Formula, Symmetry, Case, Theory, Remark, Result
GaAs (F-43m) with Si replacing 3.7% of the As atoms (8.1×10²⁰ cm⁻³), -, "periodic dopants in the neutral charge state, lattice vectors of the r2SCAN-relaxed undoped host, spin-orbit effects omitted", HSE06 on r2SCAN geometries, this method missed its lab check, calculated doped-minus-undoped band gap difference using the host-like band edges -0.070 eV
gas-phase dissociation (SiMe2OMe)2O⁺ (rearranged) → (CH3)2SiOSi(CH3)2OCH3⁺ (rearranged) + OCH3, -, "parent molecule: 1,3-dimethoxytetramethyldisiloxane", ωB97M-V//ωB97X-D3(BJ), not checked against measurements, E_diss at 0 K 1.37 eV
α-alumina, -, "substitutional La impurity at the Al site (LaAl), at the chemical-potential limit giving the lowest formation energy, Δμ(La) = -1.62 eV, Δμ(Al) = -0.1 eV (elemental references)", r2SCAN with HSE06 band edges, not converged with the cell's size; not checked against measurements, formation energy in the 0 charge state with the Fermi level at the valence band maximum 4.97 eV; defect formation energy with EF halfway between the VBM and CBM 4.97 eV
Cu (copper), "Fm-3m, No. 225", "Mn impurity on the (111) surface, Mn adatom in a terrace hcp hollow of the unreconstructed stepped (332) surface, 11.7 Å terraces separated by close-packed B steps with triangular microfacets, one adatom per 7.6 Å of step", DFT (PBEsol), -, Mn magnetic moment 4.2 μ_B
the gas-phase reaction TiF4 → TiF3 + F, -, -, ωB97M(2)//PBE0-D3(BJ), -, BDE at 298 K 553.0 kJ mol⁻¹
tetragonal TiIr, -, crystal structure from r2SCAN, DFT (PBEsol), the lattice has imaginary phonons at 295 K in one or more functionals, average carrier speed at the Fermi level 5.05 ×10⁵ m/s
"AsH3 adsorbed on Ir(111), with a quarter layer of O in fcc hollows (2×2)", -, "coverage 0.98 per nm², intact", vdW-DF2, -, d_min(As_ads-Ir_surf) 2.49 angstrom
the gas-phase reaction Ir(thd)(cod) → Ir(cod) + thd, -, "cod: 1,5-cyclooctadiene, thd: 2,2,6,6-tetramethyl-3,5-heptanedionato", r2SCAN-D4//PBE0-D3(BJ), not checked against measurements, BDE at 298 K 500.9 kJ mol⁻¹
bare (110)-oriented tungsten surface, -, "C atom (in C3H7Si; bonded to 2 H and 2 C) of reacted Si(nPr)Cl3 (split into C3H7Si (on W) and 3 × Cl (on W)), adsorbate coverage of 0.88 per nm²", PBEsol ΔSCF on r2SCAN+rVV10 geometries, "not checked against measurements; other products may be lower; a charge-transfer final state, so the main line may lie higher", "core-level C 1s binding-energy shift (relative to C bonded to 2 H and 2 C in gaseous Si(nPr)Cl3, after adding the adsorbate-free surface's work function) -1.28 eV"
GaN (gallium nitride), -, "substitutional P impurity at the Ga site (PGa), in the q = +2 charge state", DFT (r2SCAN), -, P–N interatomic distance (4 closest N neighbours) 1.69 angstrom; P–N bond-stretching force constant (4 nearest N neighbours) 12.4 eV/Å²
bare Mo(110), -, "reaction SiH2(NEt2)2 → SiH(NEt2)2* + H* (SiH2(NEt2)2 = bis(diethylamino)silane) at a full inhibitor layer of (dimethylamino)trimethylsilane (bound by SiMe3(NMe2) → SiC5H14N* + ½ H2; 2.0 per nm²), less one molecule per cell,, 1.54 nm² cell", optB88-vdW//r2SCAN+rVV10, not checked against measurements, ETS relative to the separated reactants -3.01 eV; activation barrier from the adsorbed state 0.11 eV; energy of the adsorbed products relative to the separated reactants -3.36 eV
Ru interstitial in a-HfAl2O5, -, averaged over the lowest-energy site in each cell, DD-PBE0 on r2SCAN geometries, not checked against measurements; a learned potential made the glass, charge-state transition level (4+/3+) referenced to the VBM 1.94 eV; charge-state transition level (3+/2+) referenced to the VBM 2.73 eV; charge-state transition level (2+/0) referenced to the VBM 4.50 eV; charge-state transition level (0/−) referenced to the VBM 5.04 eV